| formula | symmetry | case | method | remark | result | measured |
|---|---|---|---|---|---|---|
| Ba4ZrO6 | R-3c | - | r2SCAN | - | volumetric mass density 6.05 g/cm3; energy relative to competing phases 53 meV atom⁻¹; cohesive energy of the solid 5.91 eV per atom | - |
| ScHf5N5 | C2/m | - | HSE06 | - | calculated bandgap energy 0.0 eV | - |
| Eu3InN | Pm-3m, No. 221 | (111) facet | r2SCAN | perhaps lowered by a distortion | surface formation energy 0.7 J/m2 | - |
| Re3Co | P63/mmc | (30-31) surface | r2SCAN | - | surface formation energy 3.3 J/m2 | - |
| RhAsTe | P2_13, No. 198 | - | DD-RSH-CAM with spin-orbit coupling | - | calculated lowest direct band-to-band transition energy minus band gap in DD-RSH-CAM 0.39 eV | - |
| Ti8CN3 | Cmmm | - | r2SCAN | - | volume 12 Å3/atom | - |
| YRhIn | P-62m | - | r2SCAN | - | net magnetic moment μ 0.0 μB/atom | - |
| La2Mn3ZnGe4 | P4_2/mcm, No. 132 | - | r2SCAN | - | elastic shear modulus 52 GPa; Young's modulus E 129 GPa | - |
| Sr4Ga6O12Se | I-43m, No. 217 | - | r2SCAN | - | volume 19 Å3/atom | - |
| KPbF5 | C2/c, No. 15 | - | r2SCAN | - | formation energy -2.4 eV per atom | - |
| LaNiSb | P63/mmc | - | HSE06 with spin-orbit coupling | - | SOC-induced band gap narrowing (HSE06) 0.00 eV | - |
| Cu10Sn3 | P63/m | - | r2SCAN+rVV10 | - | volumetric mass density 9.26 g/cm3; energy relative to competing phases 20 meV atom⁻¹; cohesive energy of the solid 3.97 eV per atom; density of states at the Fermi energy 0.22 per eV per atom | Cu10Sn3 (ζ-bronze, P63): density = 8.95 g/cm³ (directly measured density) |
| olivine-type Ca2SiS4 | - | - | r2SCAN | - | STH level depth 0.89 eV; energy gain upon hole self-trapping 0.211 eV | - |
| CuHg2InSe4 | Cm, No. 8 | - | r2SCAN+rVV10 | - | formation energy -0.4 eV per atom | - |
| wurtzite-derived BeSiN2 | - | - | r2SCAN+rVV10 | - | conduction-band effective mass 0.48 m₀ | - |
| Sr7Zn2S8 | R-3m, No. 166 | treated as non-magnetic | r2SCAN | - | volumetric mass density 3.72 g/cm3; cohesive energy of the solid 4.34 eV per atom | - |
| Ti3MoGa2 | P-3m1 | - | PBEsol | - | bulk modulus 155 GPa | - |
| Sm3BiO6 | R-3, No. 148 | - | r2SCAN+rVV10 | - | volume 16 Å3/atom | - |
| RbYSe2 | R-3m, No. 166 | - | r2SCAN+rVV10 | - | volume 30 Å3/atom | - |
| Pb5Zr4TiO15 | Cm, No. 8 | Sc replacing Ti | the study of a defect (r2SCAN, against HSE06's band edges) | - | mid-gap defect formation energy in the most favourable chemical-potential limit -0.26 eV | - |
| Rh5Pb3 | Pbam, No. 55 | (201) facet | r2SCAN | - | r2SCAN energy change on adsorption of H2O without dissociation -0.49 eV | - |
| Hf2GeN | P6_3/mmc, No. 194 | C at an interstitial site | r2SCAN | - | C–host binding energy for a single guest atom -0.93 eV; volume change on inserting one C atom 8.1 Å3; difference in total cell magnetic moment (with minus without one interstitial C atom) 0.00 μB | - |
| MgZnGe | F-43m | - | r2SCAN | - | bulk modulus 66 GPa | - |
| Sc3InO | Pm-3m, No. 221 | - | r2SCAN | - | volumetric mass density 5.06 g/cm3; energy relative to competing phases -25 meV atom⁻¹; cohesive energy of the solid 5.08 eV per atom; density of states at the Fermi energy 0.65 per eV per atom | - |
| SrMg2Ga2N4 | Cm, No. 8 | - | a search for surface states (r2SCAN) | a learned potential puts a cut that couldn't be used 0.44 J/m² lower | calculated in-gap extent of unoccupied surface states below the bulk CBM 0.42 eV; calculated intrusion of filled surface bands into the bulk gap 0.26 eV | - |
| Ir2VTe2 | Pnma, No. 62 | - | r2SCAN+rVV10 | - | net magnetic moment μ 0.0 μB/atom | - |
| Pd13Ga5 | C2/m, No. 12 | - | r2SCAN | - | volume 15 Å3/atom | - |
| Ti13In3 | P-6m2, No. 187 | - | r2SCAN | - | elastic shear modulus 45 GPa; Young's modulus E 119 GPa | - |
| Gd24YGa7O48 | Cm, No. 8 | - | r2SCAN | - | formation energy -3.4 eV per atom | - |
| Zr4AuIn3 | P4/mmm, No. 123 | (104) facet | r2SCAN | - | ΔE_F* (r2SCAN) -2.587 eV | - |
| CdBeGe2N4 | I-4, No. 82 | (100) facet | r2SCAN | - | surface formation energy 1.8 J/m2 | - |
| Zr3O | R-3c, No. 167 | B at an interstitial site | r2SCAN | - | B–host binding energy for a single guest atom 0.45 eV; volume change on inserting one B atom 7.3 Å3; difference in total cell magnetic moment (with minus without one interstitial B atom) 0.00 μB | - |